Computed values

compound	space group	case	functional	remark	result
the reaction HCl* → Cl* + H* on Si-terminated NbSi2(10-12) precovered with 9.1 Cl per nm²	-	1.53 nm² cell	optB88-vdW//rev-vdW-DF2	the same calculation in rev-vdW-DF2 missed its lab check on clean surfaces' barriers; the layer has a lower arrangement that the search missed; the surface itself rearranges; counts from the reactant's rearranged layer; the search may have missed a lower arrangement of the layer; may include a further rebuilding of the surface; the clean surface was searched harder than the layer; the clean surface's value is doubtful	difference in gas-referenced transition-state energy between the covered and clean surfaces (covered − clean) 0.92 eV
low-density non-crystalline SiO2	-	reaction Si-O + NH3 → Si-NH2 + H-O of one molecule with one Si-O bond, at one 1.63 Å bond picked as typical, with the attacked Si bonded to 4 O, and the leaving O to 2 Si at an angle of 127° to the bond	r2SCAN on r2SCAN+rVV10 geometries	barely checked against measurements; the glass is a bond-switching model; probably about 0.2 eV too low, to judge by coupled cluster on molecules	energy of the transition state with respect to the separated reactants (free molecule and glass) 2.13 eV
orthorhombic perovskite PZO	Pbam, no. 55	point defect Co_Pb, on the 4g site with 4 O neighbours at a mean 2.50 Å	r2SCAN meta-GGA	-	Bader charge of the Co atom in charge state +4 1.56 e; Bader charge of the Co atom in charge state +3 1.41 e; Bader charge of the Co atom in charge state +1 1.40 e; Bader charge of the Co atom in charge state 0 1.10 e; Bader charge of the Co atom in charge state -1 0.78 e; Bader charge of the Co atom in charge state -2 0.48 e
zinc blende GaN with Mg on 12.5% of the cation sites and Sn on 12.5% of the cation sites	-	stress-free, one quasi-random Ga36Mg6Sn6N48 cell	HSE06 on r2SCAN+rVV10 geometries	this method missed its lab check	calculated band gap (counting any defect levels) 2.3 eV
Si0.5Ge0.5(100) surface with OH bound to the Si atom and H to the Ge atom of each dimer, on alternating sides of the row	-	F atom (bonded to B; one of 3 alike) of intact adsorbed BF3, coverage 0.82 per nm²	HSE06 ΔSCF on r2SCAN+rVV10 geometries	its lab check passed, but had no case like this; one random arrangement of the alloy	BE(F 1s) relative to E_vac of the surface prior to adsorption (single-line experimental calibration) 690.64 eV
amorphous 2:1:3 indium-gallium-zinc oxide	-	H on metal at an O vacancy holding two H (charge 0)	r2SCAN meta-GGA	such values missed their lab check, which had only other elements; a learned potential made the glass	mean abs(C_Q) of ²H over 4 sites coordinated by 2 Zn 0.065 MHz
Pca2_1 ZrO2:Sr with 3.12% Sr on the cation sublattice and 1.56% compensating plus 1.56% uncompensated V_O on the O sublattice	-	stress-free, one quasi-random Zr31SrO62 cell	HSE06 hybrid DFT	not checked against measurements	mean static dielectric constant at fixed strain 25.3; one third of the trace of the optical dielectric tensor 4.79; static dielectric tensor component ε11 at fixed strain, with 1 along the long axis a 21.4; low-frequency dielectric constant along [010], clamped cell 26.4; static dielectric constant parallel to the polarization axis c at constant strain 28.0
SiF3-OH + H2O (H3PO4-assisted) in water, Si-O bond cleavage	-	3 further explicit waters, etchant at 1 mol/L, associative path	PBE0-D3(BJ)/SMD//B3LYP-D4	this method missed its lab check; in ωB97M-V/SMD it lies below a neighboring minimum, so is no barrier from that side; a structure keeps a stray imaginary mode	free energy of the third activated complex (H transfer) relative to the sum of the individual reactant free energies at 25 °C 11.7 kJ/mol
zinc-blende gallium(III) arsenide	F-43m, no. 216	N_As-V_As associate, charge +3, Cs symmetry, local vibrational mode: the highest of 3, mainly a stretch of Ga-N	r2SCAN meta-GGA	-	proportion of the vibrational mode's kinetic energy localised on the nitrogen of the defect 0.92; fraction of the mode's kinetic energy on a Ga atom 1.97 Å from the defect's N atom 0.07; vibration angle of the defect's N atom from a ⟨111⟩ direction 20 °
single-layer MoS2 in which S has been replaced by Cl at a density of 1.4 per square nanometre	-	recoil ejection of Cl from the surface, kick along the outward normal to the Cl atom, which has 3 Cl-Mo bonds to the surface and is outermost, 1.40 nm² cell at 0 K	r2SCAN molecular dynamics	not checked against measurements; the fragment may still share charge with the slab where its flight was stopped; from the kinematics of one elastic head-on hit from behind, so not a sputtering threshold	lowest helium-ion bombardment energy capable of producing the threshold recoil 8.29 eV; lowest neon-ion bombardment energy capable of producing the threshold recoil 3.27 eV; lowest argon-ion bombardment energy capable of producing the threshold recoil 3.03 eV; lowest krypton-ion bombardment energy capable of producing the threshold recoil 3.62 eV; lowest xenon-ion bombardment energy capable of producing the threshold recoil 4.51 eV; critical electron-beam energy for recoil ejection 46.7 keV
reaction Al(N(CH3)2)3* → Al(N(CH3)2)2* + N(CH3)2* on Al-terminated θ-CuAl2(001) precovered with 3.3 (Cp) per nm²	-	1.83 nm² cell	r2SCAN+rVV10//rev-vdW-DF2	the same calculation in rev-vdW-DF2 missed its lab check on clean surfaces' barriers; the surface itself rearranges; the layer rearranges into a higher form than its reference, and a lower one may exist; the search may have missed a lower arrangement of the layer	activation energy (Ea) relative to the adsorbed reactant state 1.88 eV; ETS − E(gas-phase reactant) 0.90 eV
am-Al2O3 with a surface F concentration of 7.2 at./nm²	-	I atom (bonded to Si) of intact adsorbed SiH2I2, coverage 0.90 per nm²	r2SCAN on r2SCAN+rVV10 geometries	one small patch, and a learned potential made the glass; the surface is metastable, as it has a lower form	ground-state Bader charge of I -0.51 e; final-state Bader charge of I, including the core-hole charge 0.15 e; adsorbate's uptake of Bader electrons in response to core ionisation (overstates the charge transfer) 0.08